Cs3K(SeO3)2 (P-3m1) was studied in hybrid DFT (HSE06), where its calculated bandgap energy equals 5.53 eV.
Within r2SCAN+rVV10, Rb2ZrBr4F2 (C2/m) is found to have a calculated bandgap energy of 3.15 eV.
Within hybrid DFT (HSE06), NdTe2Se (Cmcm) (remark: 4f levels left out) is found to have a calculated bandgap energy of 0.00 eV.
InGaZrBr6 (P-31c) was studied in hybrid DFT (HSE06), where its calculated bandgap energy equals 2.25 eV.
Within DFT (r2SCAN), Ca3MgNi8 (R3m) is found to have a calculated bandgap energy of 0.00 eV.
Within r2SCAN+rVV10, Rb3K2SrBr6 (C2/m) is found to have a calculated bandgap energy of 0.00 eV.
Within hybrid DFT (HSE06), Rb2TbHoTe4 (P2/m) (remark: 4f levels left out) is found to have a calculated bandgap energy of 1.93 eV.
ordered RuSb0.5As1.5 (Pm) was studied in hybrid DFT (HSE06), where its calculated bandgap energy equals 0.65 eV.